Calculated properties

Q: What does ωB97M-V/SMD//B3LYP-D4 with 12 explicit outer waters give for C2H5N4⁺ dissolved in water (singlet, protonated at ring N ×2; ligand, in any protonation state: 3-amino-1,2,4-triazole)?
A: The average summed intrinsic atomic orbital charge of the outer-sphere waters is 0.19 e.